DFT results

We ran r2SCAN on AlZnHf (Cmmm, no. 65) and found that its formation energy from the elements is -0.37 eV atom⁻¹.
When dihafnium nitride(1 1 0) (Pnnm, no. 58) is calculated with r2SCAN, the workfunction is 3.57 eV.